Simulation summary

Compound & Case & Method & Remark & Result \\
\hline
a-SiOC (9 at.% C, H-free, Si$_{42}$C$_{10}$O$_{64}$ supercell) & reaction Si-C + CH3OH → Si-OCH3 + H-C of one molecule with one Si-C bond, at one 1.93 Å bond picked as typical, with the attacked Si bonded to 2 O and 2 C, and the leaving C to 4 Si at angles of 109°, 113° and 117° to the bond, at the transition state & r2SCAN+rVV10 & the glass is a bond-switching model & magnitude of the imaginary frequency with all other glass atoms fixed 1387 cm⁻¹; Si···C separation of the attacked centre and the leaving atom 2.12 angstrom; interatomic distance from the attacked Si center to the O of the reacting molecule 1.75 angstrom; separation between the incoming molecule's O and the transferred H 1.22 angstrom; distance between the leaving C and the transferred H 1.53 angstrom \\
amorphous Hf2Si2O5N2 & reaction Si-O + NH3 → Si-NH2 + H-O of one molecule with one Si-O bond, at one 1.61 Å bond picked for a low product, with the attacked Si bonded to 3 O and 1 N, and the leaving O to 1 Si and 1 Hf at an angle of 97° to the bond, at the transition state & r2SCAN+rVV10 & a learned potential made the glass; the highest of 2 saddles & magnitude of the imaginary frequency with all other glass atoms fixed 1018 cm⁻¹; Si···O separation of the attacked centre and the leaving atom 1.87 angstrom; interatomic distance from the attacked Si center to the N of the reacting molecule 1.85 angstrom; separation between the incoming molecule's N and the transferred H 1.29 angstrom; distance between the leaving O and the transferred H 1.18 angstrom \\
a-SiC:H (42 at.% H, Si$_{40}$C$_{44}$H$_{60}$) & reaction Si-H + H2S → Si-SH + H2 of one molecule with one Si-H bond, at one 1.49 Å bond picked for a low transition state, with the attacked Si bonded to 1 H and 3 C, and the leaving H to 1 Si, at the transition state & r2SCAN+rVV10 & the glass is a bond-switching model & magnitude of the imaginary frequency with all other glass atoms fixed 622 cm⁻¹; Si···H separation of the attacked centre and the leaving atom 1.78 angstrom; interatomic distance from the attacked Si center to the S of the reacting molecule 2.77 angstrom; separation between the incoming molecule's S and the transferred H 1.89 angstrom; distance between the leaving H and the transferred H 0.87 angstrom \\
a-SiO$_{2}$ after densification & reaction Si-O + H2 → Si-H + H-O of one molecule with one Si-O bond, at the transition state of one 1.65-Å bond, selected as giving a low product energy, whose attacked Si carries 4 O and whose leaving O carries 2 Si set at 124° to the bond & r2SCAN+rVV10 & the glass is a bond-switching model & magnitude of the imaginary frequency with all other glass atoms fixed 1041 cm⁻¹; Si···O separation of the attacked centre and the leaving atom 1.96 angstrom; internuclear distance r between the target silicon and the molecule's hydrogen atom that attacks it 1.67 angstrom; H–H separation between the attacking and transferring atoms of the molecule 0.97 angstrom; distance between the leaving O and the transferred H 1.24 angstrom \\
amorphous GeS2 & reaction S-S + HCl → S-Cl + H-S of one molecule with one S-S bond, at one 2.06 Å bond picked for a low transition state, with the attacked S bonded to 1 S and 1 Ge, and the leaving S to 2 S at an angle of 107° to the bond, at the transition state & r2SCAN+rVV10 & a learned potential made the glass; the highest of 3 saddles; a higher saddle may lie on the way & magnitude of the imaginary frequency with all other glass atoms fixed 463 cm⁻¹; attacked sulfur to leaving sulfur distance 2.08 angstrom; interatomic distance from the attacked S center to the Cl of the reacting molecule 3.49 angstrom; separation between the incoming molecule's Cl and the transferred H 2.21 angstrom; distance between the leaving S and the transferred H 1.39 angstrom \\
a-Si:H (10% H, H$_{12}$Si$_{108}$ cell) & reaction Si-Si + H2S → Si-SH + H-Si of one molecule with one Si-Si bond, at one 2.45 Å bond picked for a low product, with the attacked Si bonded to 1 H and 3 Si, and the leaving Si to 4 Si at angles of 109°, 119° and 122° to the bond, at the transition state & r2SCAN+rVV10 & a learned potential made the glass; other bonds change too & magnitude of the imaginary frequency with all other glass atoms fixed 1088 cm⁻¹; attacked silicon to leaving silicon distance 2.63 angstrom; interatomic distance from the attacked Si center to the S of the reacting molecule 2.50 angstrom; separation between the incoming molecule's S and the transferred H 1.70 angstrom; distance between the leaving Si and the transferred H 2.04 angstrom \\
amorphous GeSe & reaction Ge-Se + CH3OH → Ge-OCH3 + H-Se of one molecule with one Ge-Se bond, at one 2.42 Å bond picked as typical, with the attacked Ge bonded to 3 Se and 1 Ge, and the leaving Se to 2 Ge at an angle of 93° to the bond, at the transition state & r2SCAN+rVV10 & a learned potential made the glass; leaves out any barrier to the bond's final parting; a higher saddle may lie on the way & magnitude of the imaginary frequency with all other glass atoms fixed 577 cm⁻¹; Ge···Se separation of the attacked centre and the leaving atom 2.58 angstrom; interatomic distance from the attacked Ge center to the O of the reacting molecule 1.96 angstrom; separation between the incoming molecule's O and the transferred H 1.54 angstrom; distance between the leaving Se and the transferred H 1.57 angstrom \\
amorphous phase of LaAlO$_{3}$ & reaction La-O + H2 → La-H + H-O of one molecule with one La-O bond, one representative 2.68 Å bond, the attacked lanthanum having 6 O neighbours and the leaving O having 1 Al and 3 La neighbours at 92°, 100° and 141° from the bond, at the transition state & r2SCAN+rVV10 & a learned potential made the glass; other bonds change too; the attacked bond doesn't fully break & magnitude of the imaginary frequency with all other glass atoms fixed 418 cm⁻¹; La···O separation of the attacked centre and the leaving atom 2.88 angstrom; internuclear distance r between the target lanthanum and the molecule's hydrogen atom that attacks it 2.34 angstrom; H–H separation between the attacking and transferring atoms of the molecule 1.54 angstrom; distance between the leaving O and the transferred H 1.00 angstrom \\